{"formula": "amorphous InGaZnO4", "case": "reaction Ga-O + HF → Ga-F + H-O of one molecule with one Ga-O bond, at one 1.84 Å bond picked for a low transition state, with the attacked Ga bonded to 4 O, and the leaving O to 3 Ga at angles of 114° and 152° to the bond, in the product", "xc": "r2SCAN+rVV10", "remark": "a learned potential made the glass; other bonds change too; the molecule falls apart with no barrier; the attacked bond doesn't fully break", "Ga(attacked)–O(leaving) distance [Å]": 1.89, "Ga···F separation of the attacked centre and the guest molecule's F [Å]": 2.25, "distance between the F of the molecule and the transferred H [Å]": 2.57, "distance d(O–H) between the leaving and transferred atoms [Å]": 0.99}